DFT results

SmRh2Ge2 in I4/mmm / r2SCAN / field gradient Vzz (Rh): -2.24 ×10²¹ V/m² / field gradient's asymmetry (Rh): 0.00 / field gradient Vzz (Ge): 4.73 ×10²¹ V/m² / field gradient's asymmetry (Ge): 0.00 / quadrupole coupling size (Ge): 22.4 MHz / highest NQR line (Ge): 3.74 MHz
Y2NiP in P21/m / r2SCAN / field gradient Vzz (Ni): 4.79 ×10²¹ V/m² / field gradient's asymmetry (Ni): 0.07 / quadrupole coupling size (Ni): 18.7 MHz / highest NQR line (Ni): 9.38 MHz / field gradient Vzz (P): 0.72 ×10²¹ V/m² / field gradient's asymmetry (P): 0.67
CmZnAl3 in I4mm / r2SCAN / field gradient Vzz (Zn): -0.07 ×10²¹ V/m² / field gradient's asymmetry (Zn): 0.00 / quadrupole coupling size (Zn): 0.212 MHz / highest NQR line (Zn): 0.064 MHz
MgZrFe4 in F-43m / r2SCAN / field gradient Vzz (Mg): 0.00 ×10²¹ V/m² / field gradient Vzz (Zr): 0.00 ×10²¹ V/m² / field gradient Vzz (Fe): -7.18 ×10²¹ V/m² / field gradient's asymmetry (Fe): 0.00
BaSr2Ga in I4/mmm / r2SCAN / field gradient Vzz (Ba): 3.32 ×10²¹ V/m² / field gradient's asymmetry (Ba): 0.00 / quadrupole coupling size (Ba): 19.0 MHz / highest NQR line (Ba): 9.48 MHz / field gradient Vzz (Ga): -1.80 ×10²¹ V/m² / field gradient's asymmetry (Ga): 0.00
C15H16N2OS in P21 / r2SCAN+rVV10 / field gradient Vzz (O): -13.9 ×10²¹ V/m² / field gradient's asymmetry (O): 0.07 / quadrupole coupling size (O): 8.61 MHz / highest NQR line (O): 2.58 MHz / field gradient Vzz (S): -20.3 ×10²¹ V/m² / field gradient's asymmetry (S): 0.79
Na2CeSbTe4 in P2/m / r2SCAN+rVV10 / field gradient Vzz (Sb): 2.47 ×10²¹ V/m² / field gradient's asymmetry (Sb): 0.64 / quadrupole coupling size (Sb): 32.4 MHz / highest NQR line (Sb): 9.11 MHz
CsO2 in C2/m / r2SCAN / field gradient Vzz (Cs): 3.25 ×10²¹ V/m² / field gradient's asymmetry (Cs): 0.46 / quadrupole coupling size (Cs): 0.269 MHz / highest NQR line (Cs): 0.056 MHz / field gradient Vzz (O): -24.1 ×10²¹ V/m² / field gradient's asymmetry (O): 0.87
Zr8In in I4/mmm / r2SCAN / field gradient Vzz (In): -3.06 ×10²¹ V/m² / field gradient's asymmetry (In): 0.00 / quadrupole coupling size (In): 57.2 MHz / highest NQR line (In): 9.53 MHz
MgIn2Te4 in I-42m / r2SCAN+rVV10 / field gradient Vzz (Mg): 0.20 ×10²¹ V/m² / field gradient's asymmetry (Mg): 0.00 / quadrupole coupling size (Mg): 0.965 MHz / highest NQR line (Mg): 0.289 MHz / field gradient Vzz (In): -1.03 ×10²¹ V/m² / field gradient's asymmetry (In): 0.00
LiAtO3 in P63 / r2SCAN / field gradient Vzz (Li): 0.052 ×10²¹ V/m² / field gradient's asymmetry (Li): 0.00 / quadrupole coupling size (Li): 0.050 MHz / highest NQR line (Li): 0.025 MHz / field gradient Vzz (At): -66.7 ×10²¹ V/m² / field gradient's asymmetry (At): 0.00
LaIn2AlSe6 in C2/c / r2SCAN+rVV10 / field gradient Vzz (La): -13.3 ×10²¹ V/m² / field gradient's asymmetry (La): 0.57 / quadrupole coupling size (La): 66.4 MHz / highest NQR line (La): 13.7 MHz / field gradient Vzz (In): -8.95 ×10²¹ V/m² / field gradient's asymmetry (In): 0.50
Rb3NaCu2P2 in Pm / r2SCAN+rVV10 / field gradient Vzz (Na): 1.25 ×10²¹ V/m² / field gradient's asymmetry (Na): 0.23 / quadrupole coupling size (Na): 3.14 MHz / highest NQR line (Na): 1.58 MHz / field gradient Vzz (Cu): -10.1 ×10²¹ V/m² / field gradient's asymmetry (Cu): 0.06
C15 LaRh2 in Fd-3m / r2SCAN / field gradient Vzz (La): 0.00 ×10²¹ V/m² / field gradient Vzz (Rh): -8.30 ×10²¹ V/m² / field gradient's asymmetry (Rh): 0.00
Ni2Mo3O8 in P63mc / r2SCAN+U / field gradient Vzz (Mo): -9.44 ×10²¹ V/m² / field gradient's asymmetry (Mo): 0.51 / quadrupole coupling size (Mo): 5.02 MHz / highest NQR line (Mo): 1.44 MHz
Pb3Bi2O8 in C2/m / r2SCAN / field gradient Vzz (Bi): -25.5 ×10²¹ V/m² / field gradient's asymmetry (Bi): 0.74 / quadrupole coupling size (Bi): 261 MHz / highest NQR line (Bi): 41.5 MHz